First-principles data

Within r2SCAN+rVV10 with HSE06 band edges, the TiN(001)–CeO2(110) interface is found to have an Ec − EF at the interface of 0.66 eV.
a film of Ti on InAs(001) was studied in r2SCAN with HSE06 band edges (remark: this method failed a lab check: a barrier's change between two contacts on one III–V crystal; this method failed a lab check: a barrier's change between two nitrides or other such compounds on Si or Ge), where its Ec − EF at the interface equals -0.42 eV and its EF − Ev at the interface equals 0.67 eV.
a film of CaBi2 on 3C-SiC(001) was studied in r2SCAN with HSE06 band edges (remark: this method failed its lab check), where its Ec − EF at the interface equals -0.17 eV and its EF − Ev at the interface equals 2.39 eV.
Within r2SCAN with HSE06 band edges, a film of AuGa on Ga2AsP(110) (remark: this method failed its lab check) is found to have an Ec − EF at the interface of 1.25 eV and an EF − Ev at the interface of 0.56 eV.
Within r2SCAN with HSE06 band edges, a film of ScGe on 6H-SiC(000-1) (remark: this method failed its lab check) is found to have an Ec − EF at the interface of 1.15 eV and an EF − Ev at the interface of 1.76 eV.
a film of Fe3Ga on ZnO(0001) was studied in r2SCAN with HSE06 band edges (remark: this method failed its lab check), where its Ec − EF at the interface equals -0.29 eV and its EF − Ev at the interface equals 2.79 eV.
YRh5 on Si(111) was studied in r2SCAN with HSE06 band edges (remark: this method failed its lab check), where its Ec − EF at the interface equals 0.53 eV and its EF − Ev at the interface equals 0.59 eV.
C substituting for Si at the PdSi(001)/Si(111) interface (sheet concentration of 1.3×10¹⁴ atoms/cm²) was studied in r2SCAN meta-GGA (remark: another sort of site lies lower; an idealized interface; this method failed its lab check), where its n-type Schottky barrier height equals 0.54 eV and its p-type Schottky barrier height equals 0.24 eV.